Relaxed structures from a DFT study of the reaction SiH3N(CH3)2* → SiH2N(CH3)2* + H* on Si-terminated tetragonal MoSi2(112) precovered with 3.6 (Cp) per nm²

They can include metastable forms and reference structures, such as a clean host or a free molecule. Learned potentials proposed many of the starting structures, and made any amorphous part.

A slab (C30H30Mo32Si80), relaxed in rev-vdW-DF2 with the first 64 atoms held:
172
Lattice="12.8556 0 0 -0.0108 12.8556 0 0 0 27.5" pbc="T T F"
Si 0.033 0.033 6
Si 6.461 0.033 6
Si 3.244 3.247 6
Si 9.672 3.247 6
Si 0.028 6.461 6
Si 6.456 6.461 6
Si 3.239 9.675 6
Si 9.667 9.675 6
Si 4.03 0.817 6.673
Si 10.458 0.817 6.673
Si 0.814 4.031 6.673
Si 7.242 4.031 6.673
Si 4.025 7.245 6.673
Si 10.453 7.245 6.673
Si 0.808 10.459 6.673
Si 7.236 10.459 6.673
Mo 1.63 1.631 7.321
Mo 8.058 1.631 7.321
Mo 4.841 4.845 7.321
Mo 11.269 4.845 7.321
Mo 1.624 8.059 7.321
Mo 8.052 8.059 7.321
Mo 4.836 11.273 7.321
Mo 11.263 11.273 7.321
Si 5.657 2.445 7.968
Si 12.085 2.445 7.968
Si 2.44 5.659 7.968
Si 8.868 5.659 7.968
Si 5.652 8.873 7.968
Si 12.079 8.873 7.968
Si 2.435 12.087 7.968
Si 8.863 12.087 7.968
Si 0.015 0.015 8.641
Si 6.443 0.015 8.641
Si 3.226 3.229 8.641
Si 9.654 3.229 8.641
Si 0.01 6.443 8.641
Si 6.438 6.443 8.641
Si 3.221 9.657 8.641
Si 9.649 9.657 8.641
Mo 4.042 0.829 9.289
Mo 10.47 0.829 9.289
Mo 0.826 4.043 9.289
Mo 7.253 4.043 9.289
Mo 4.037 7.257 9.289
Mo 10.465 7.257 9.289
Mo 0.82 10.471 9.289
Mo 7.248 10.471 9.289
Si 1.642 1.643 9.937
Si 8.069 1.643 9.937
Si 4.853 4.857 9.937
Si 11.281 4.857 9.937
Si 1.636 8.071 9.937
Si 8.064 8.071 9.937
Si 4.847 11.285 9.937
Si 11.275 11.285 9.937
Si 5.639 2.427 10.609
Si 12.066 2.427 10.609
Si 2.422 5.641 10.609
Si 8.85 5.641 10.609
Si 5.633 8.855 10.609
Si 12.061 8.855 10.609
Si 2.417 12.069 10.609
Si 8.845 12.069 10.609
Mo 6.442 0.015 11.246
Mo 9.648 9.655 11.242
Mo 0.008 0.014 11.255
Mo 3.228 3.233 11.267
Mo 9.651 3.234 11.26
Mo 0.016 6.444 11.252
Mo 6.442 6.445 11.255
Mo 3.223 9.655 11.258
Si 10.447 7.24 11.841
Si 7.229 10.454 11.837
Si 4.017 0.818 11.869
Si 10.46 0.806 11.865
Si 0.819 4.028 11.875
Si 7.243 4.019 11.868
Si 4.012 7.25 11.867
Si 0.808 10.445 11.872
Si 4.833 4.843 12.74
Si 11.289 4.835 12.732
Si 8.054 8.058 12.718
Si 4.818 11.284 12.743
Si 1.643 1.635 12.769
Si 8.056 1.643 12.759
Si 1.627 8.079 12.786
Si 11.263 11.287 12.764
Mo 5.629 2.421 13.139
Mo 12.059 2.419 13.136
Mo 12.036 8.836 13.131
Mo 2.395 12.058 13.127
Mo 8.824 12.055 13.133
Mo 2.426 5.641 13.152
Mo 8.839 5.619 13.163
Mo 5.622 8.841 13.153
Si 6.46 0.057 13.83
Si 9.663 3.266 13.849
Si 6.439 6.458 13.826
Si 9.668 9.673 13.838
Si 0.024 0.097 13.852
Si 3.26 3.246 13.883
Si 0.066 6.456 13.851
Si 3.226 9.706 13.876
Si 10.45 7.166 14.29
Si 7.227 10.413 14.285
Si 4.071 0.697 14.46
Si 10.265 0.907 14.454
Si 0.786 4.008 14.474
Si 7.087 4.08 14.489
Si 3.997 7.238 14.481
Si 0.52 10.616 14.471
H 11.217 4.2 16.326
H 3.666 12.131 16.322
H 10.802 12.38 16.32
C 3.954 0.344 16.382
C 10.293 0.501 16.358
C 7.26 3.947 16.414
C 0.63 4.074 16.427
C 4.271 7.41 16.432
H 1.183 9.526 16.446
C 0.412 10.315 16.401
H 1.891 1.29 16.549
H 7.524 2.873 16.499
H 6.513 7.781 16.53
H 11.422 8.969 16.454
H 8.151 12.587 16.561
H 0.752 3.013 16.696
C 12.139 4.644 16.694
C 5.51 8.16 16.716
H 9.313 4.866 16.772
H 4.239 6.363 16.759
C 8.924 0.413 16.932
C 2.903 1.233 16.945
H 5.035 3.803 16.886
H 2.146 8.01 16.881
C 3.192 8.301 16.896
C 11.944 9.822 16.882
C 8.261 4.843 17.043
H 6.09 0.081 17.123
H 12.008 1.804 17.063
C 5.986 4.286 17.105
C 1.557 4.984 17.134
C 5.135 0.589 17.241
C 10.969 1.518 17.192
H 2.635 4.837 17.174
C 5.179 9.384 17.231
C 3.742 9.475 17.342
C 0.717 11.45 17.308
H 1.622 12.047 17.265
C 12.281 5.779 17.438
H 5.878 10.174 17.512
C 0.833 5.979 17.725
H 3.193 10.328 17.739
H 11.476 6.436 17.771
C 11.54 10.591 17.93
C 8.82 1.307 17.956
C 3.432 1.929 17.991
C 6.234 5.253 18.031
C 7.644 5.606 17.986
C 10.087 2.002 18.11
C 4.811 1.517 18.184
C 12.55 11.603 18.194
H 1.229 6.788 18.337
H 10.609 10.479 18.486
H 7.935 1.487 18.566
H 2.913 2.678 18.591
H 8.117 6.363 18.611
H 5.503 5.713 18.696
H 10.285 2.787 18.84
H 5.473 1.916 18.952
H 12.483 12.364 18.97
